First-principles data

[DFT-r2SCAN] pyrite-type PtBi2 (space group Pa-3), (001) surface, 6.7 Å film: WF = 4.28 eV
[DFT-PBE] Sc2InAlN4 (scandium indium aluminum nitride) (space group C2/m), Pb substitutional on Sc, 1 in 8: lattice parameter a = 10.48 Å, length of lattice vector b = 3.204 Å, lattice constant c = 5.575 Å, average bond length at the dopant site (6 nearest neighbors) = 2.413 Å, atomic volume change ΔΩ/Ω0 = 2.949 %
[DFT-r2SCAN] Sc3AlIn2N6 (space group Pmm2): volume per atom = 11.4 Å³ per atom
[DFT-r2SCAN] In2AlNP2 (space group P3m1), (11-20) surface, 3.8 Å film: valence band maximum below the vacuum level = 5.77 eV
[DFT-PBEsol] skutterudite-type NiP3, neutral Ni vacancy, 32-atom cell, Ni-rich: ΔEf = 2.89 eV
[DFT-PBE] intermetallic WAl12 (space group Im-3), Mo substitutional on W, 1 in 4: lattice parameter a = 7.591 Å, average bond length at the dopant site (12 nearest neighbors) = 2.734 Å, atomic volume change ΔΩ/Ω0 = -0.055 %
[DFT (LDA)] TaMoS4 (space group Pm), sheet, 1 layer: DOS near EF (about ±0.2 eV) = 0.486 states/eV per atom
[DFT-PBE] Co, (10-10) surface slab, about 11 Å thick, with Rh for the outermost Co: mean nearest-neighbour distance = 2.471 Å, thickness between the outermost atoms = 9.615 Å, minimum distance d_min from a substitution site to any atom in the rest of the slab = 2.516 Å
[DFT-PBE] PdSeS(1 0 0) surface (space group Pca21), 8.5 Å film: electron affinity χ = 5.00 eV
[DFT-r2SCAN] cubic Cs3AlF6 (space group Fm-3m), neutral Cs vacancy (6-fold site), 40-atom cell, from the pure elements (remark: doubtful: the cells may differ in a second way, such as a distortion that only some of them made, so their differences needn't come from the stated change): ΔEf = 6.07 eV
[DFT (LDA)] ZrTe2 (space group P-3m1), sheet, 4 layers: DOS near EF (about ±0.2 eV) = 0.340 states/eV per atom
[DFT-PBEsol] cubic TiC: DOS near EF (about ±0.2 eV) = 0.153 states/eV per atom, mean carrier speed at the Fermi energy = 5.592 10⁵ m/s
[DFT-PBEsol] WTe2 (tungsten telluride), Ta substitutional on W in a sheet, 8.33% Ta: WF = 4.92 eV
[r2SCAN+D3(BJ)-ATM] Zr2Sn2S7Se (space group Cm), neutral native Sn interstitial, 24-atom cell, from the pure elements (remark: doubtful: it includes the strain energy of another functional's geometry): ΔEf = -0.44 eV
[DFT (LDA)] β-Si3N4(0001) surface, 5.8 Å film: surface energy = 3.03 J m-2 [expt.: Si3N4 (phase not stated): mean surface energy = 1.8 J/m² (clean powder surface)]
[DFT-PBEsol] intermetallic MnFe2Co (space group P4mm), Ti substitutional on Mn, 12.5% Ti: DOS near EF (about ±0.4 eV) = 0.902 states/eV per atom, spin polarization near the Fermi level = 31.73 %, total spin moment ms of the cell = 60.02 μB, largest single-site spin moment (m_max) = 2.602 μB
[DFT-PBEsol] Mg2ZnO3 (magnesium zinc oxide) (space group P-3m1), Au substitutional on Zn, 1 in 4: theoretical widest band gap in the vicinity of the Fermi level = 0.289 eV, theoretical gap between the highest occupied and lowest unoccupied levels = 0.068 eV
[DFT-PBE] intermetallic TiRuNiAl(1 1 0) surface (space group P4mm), 6.5 Å film: WF = 4.56 eV
[r2SCAN+rVV10] 2H-Ge(10-10) surface, 6.9 Å film, hydrogen-capped: theoretical direct band gap = 1.212 eV
[DFT (LDA)] intermetallic PtNi2(1 0 0) surface (space group I4/mmm), 5.3 Å film: magnetic moment = 0.62 Bohr magnetons per atom
[DFT-PBEsol] rutile-type ZnF2(1 1 0) surface, 10.0 Å film: theoretical direct band gap = 2.987 eV [expt.: bulk ZnF2 (P42/mnm): band gap = 7.0 eV]
[DFT-PBEsol] ZrMoN2 (zirconium molybdenum nitride) (space group P-6m2): lowest zone-centre optic mode frequency (negative when imaginary) = 175.6 cm⁻¹
[DFT-PBEsol] YRu3Al2 (space group P6/mmm), Bi substituting for Al, 1 in 12 (remark: doubtful: the average over energy may be far from the value at the Fermi level itself, and can even change the other way): DOS near EF (about ±0.4 eV) = 1.107 states/eV per atom
[PET-MAD-S 1.6 (machine-learned potential)] rock-salt TiN (space group Fm-3m), (001) surface, 12.6 Å film: surface energy = 1.31 J m-2